Calculated properties

Within PW91, Pt2Ti2GeSi in No. 160 is found to have an orientationally averaged effective hole mass (harmonic average) of 0.694 m_0. SnMgHgSe2S2 in No. 5 was studied in DFT (PBEsol), where its orientationally averaged effective hole mass (harmonic average) equals 0.388 m_0. In6P5As in No. 8 was studied in DFT (PBE) (remark: doubtful: the gap is so narrow that the bands may be inverted), where its orientationally averaged effective hole mass (harmonic average) equals 0.068 m_0. TiPbI6 in No. 146 was studied in DFT-LDA, where its orientationally averaged effective hole mass (harmonic average) equals 0.593 m_0. KCuH2O2 in C2 (at 2.5 GPa) was studied in DFT (PBEsol) (remark: doubtful), where its orientationally averaged effective hole mass (harmonic average) equals 4.578 m_0. TeF4 in P212121 was studied in GLLB-SC, where its orientationally averaged effective hole mass (harmonic average) equals 0.796 m_0. Within DFT (r2SCAN), TiZrBa2O6 in No. 225 is found to have an orientationally averaged effective hole mass (harmonic average) of 1.167 m_0. Within DFT (PBE), VNiNaO4 in No. 63 (remark: doubtful) is found to have an orientationally averaged effective hole mass (harmonic average) of 3.986 m_0. MoW2O9 in No. 65 (-2% uniaxial strain along [100]) was studied in DFT (PBE) (remark: doubtful: the gap is so narrow that the bands may be inverted), where its orientationally averaged effective hole mass (harmonic average) equals 1.898 m_0. 4H-ZnS in P63mc was studied in DFT (PBEsol), where its orientationally averaged effective hole mass (harmonic average) equals 0.391 m_0. Experiment gives ZnS (phase not stated) a hole mass of 0.58 m_e. Within RPBE+D3, LiCl in No. 194 (remark: doubtful) is found to have an orientationally averaged effective hole mass (harmonic average) of 1.899 m_0. AlGaN2 in No. 156 was studied in GLLB-SC, where its orientationally averaged effective hole mass (harmonic average) equals 0.768 m_0. CsKCl2 in Cmcm was studied in DFT (PBEsol), where its orientationally averaged effective hole mass (harmonic average) equals 2.217 m_0, its Hill shear modulus equals 5.36 GPa, its VRH Young's modulus equals 14.43 GPa, its Poisson's ratio from the Hill-averaged bulk and shear moduli equals 0.345 and its vL (polycrystal) equals 2.791 km s⁻¹. Pb2ZnF6 in I4/mmm (at 7.5 GPa) was studied in optB88-vdW, where its orientationally averaged effective hole mass (harmonic average) equals 1.221 m_0. Al3BiO6 in No. 146 was studied in DFT (PBEsol), where its orientationally averaged effective hole mass (harmonic average) equals 1.675 m_0. GeHfO4 in No. 11 (+3% uniaxial strain along [100]) was studied in DFT (PBE) (remark: doubtful), where its orientationally averaged effective hole mass (harmonic average) equals 3.008 m_0.